Simulation summary

We ran r2SCAN+rVV10 on Np2CsSe6 [C2/m] and found that its net magnetization is 0.78 μ_B/atom.
We ran r2SCAN+D4 on MoLi3Cl6 [Cm] and found that its net magnetization is 0.00 μ_B/atom.
When AuKTe [Cmcm] is calculated with DFT-r2SCAN, the net magnetization is 0.00 μ_B/atom.
When ullmannite-type IrBiSe is calculated with r2SCAN+D4, the net magnetization is 0.00 μ_B/atom.
We ran r2SCAN+D4 on SbIBr2Cl6 [C2] and found that its net magnetization is 0.00 μ_B/atom.
We ran DFT-r2SCAN on MnAuIn [F-43m] (remark: the magnetic order is undecided) and found that its net magnetization is 1.40 μ_B/atom.
When Mg3ZnS4 [P-43m] is calculated with DFT-r2SCAN, the net magnetization is 0.00 μ_B/atom.
When LaMn2Ni3 [P6/mmm] is calculated with DFT-r2SCAN, the net magnetization is 1.41 μ_B/atom.
We ran DFT-r2SCAN on NiBa3Ge5 [R32] and found that its net magnetization is 0.00 μ_B/atom.
We ran r2SCAN+U on Cs3CoO6 [C2/m] and found that its net magnetization is 0.00 μ_B/atom.
When Li2ZrWO6 [R3] is calculated with DFT-r2SCAN, the net magnetization is 0.00 μ_B/atom.
When BaCdS2O8 [P321] is calculated with DFT-r2SCAN, the net magnetization is 0.00 μ_B/atom.
When Fe3NiLi4O8 [C2/m] is calculated with r2SCAN+U, the net magnetization is 0.00 μ_B/atom.
When Ruddlesden–Popper Ta2SrLi2O7 [I4/mmm] is calculated with DFT-r2SCAN, the net magnetization is 0.00 μ_B/atom.
When Co(OH)2 [C2/m] is calculated with r2SCAN+rVV10 (remark: the magnetic order is undecided), the net magnetization is 0.30 μ_B/atom.
We ran r2SCAN+rVV10 on SrGeTeO6 [P312] and found that its net magnetization is 0.00 μ_B/atom.
We ran DFT (LDA) on RuNb3Se6 [P6322] and found that its net magnetization is 0.00 μ_B/atom.
We ran r2SCAN+rVV10 on CaIn4Cl6 [P4/mnc] and found that its net magnetization is 0.00 μ_B/atom.
When Al4Cs2O7 [C2] is calculated with DFT-r2SCAN, the net magnetization is 0.00 μ_B/atom.
We ran DFT-r2SCAN on Y2Pb2O7 [Fd-3m] and found that its net magnetization is 0.00 μ_B/atom.
We ran r2SCAN+rVV10 on Ca2SeBr2 [P-3m1] and found that its net magnetization is 0.00 μ_B/atom.
When LaPtSn [F-43m] is calculated with DFT-r2SCAN, the net magnetization is 0.26 μ_B/atom.
When BaTiS3 [Cm] is calculated with DFT-r2SCAN, the net magnetization is 0.00 μ_B/atom.
We ran r2SCAN+rVV10 on K2TaCl6 [P21/c] and found that its net magnetization is 0.11 μ_B/atom.
When inverse perovskite InTi3C is calculated with DFT-r2SCAN, the net magnetization is 0.00 μ_B/atom.
When RbBrCl2 [P4/mmm] is calculated with DFT-r2SCAN, the net magnetization is 0.00 μ_B/atom.
We ran r2SCAN+U on PbNaCs2F6 [Fm-3m] and found that its net magnetization is 0.00 μ_B/atom.
When zincblende silver monoiodide is calculated with DFT-HSE06, the net magnetization is 0.00 μ_B/atom.
When L12 Pd3Fe [Pm-3m] is calculated with DFT-r2SCAN, the net magnetization is 1.11 μ_B/atom. As measured, it has a saturation moment per atom of 1.06 μB (Cu3Au type, 300 K).
We ran HSEsol on Cs3PS3 [P213] and found that its net magnetization is 0.00 μ_B/atom.
When CuBr (copper monobromide) [Cmme] is calculated with HSE06+D3, the net magnetization is 0.00 μ_B/atom.
We ran DFT-PBE on MgNa2GeO4 [Pc] and found that its net magnetization is 0.00 μ_B/atom.